Computed values

HSE run on O_i in a-InGaZnO4 (quench rate 270 K/ps), at a site where it rests at charge 0 as a peroxide ion, with O bonded to Ga at 1.84 Å, Zn at 2.01 Å, and O bonded to In at 2.13 Å (remark: a learned potential made the glass; not checked against measurements, and a related check on crystals missed; a single hole may be bound too weakly; one site in one model; a lower form of another sort isn't counted) finished: (1-/2-) defect level below the bottom of the conduction band = 1.54 eV, (1-/2-) defect level above the top of the valence band = 0.78 eV
HSE run on O_i in a-In2O3, site hosting a peroxo group at defect charge 0, one O bound to two In (2.21, 2.42 Å) and the other to three In (2.25, 2.32, 2.56 Å) (remark: a learned potential made the glass; not checked against measurements, and a related check on crystals missed; the RPA puts such levels lower in energy; one site in one model) finished: (0/2-) defect level below the bottom of the conduction band = 0.84 eV